TaSi3C4 (P3m1, #156), neutral Ta monovacancy, 32-atom host supercell, chemical potentials taken from the elemental phases
functional: DFT-r2SCAN
remark: doubtful: it includes the strain energy of another functional's geometry
formation energy: 3.12 eV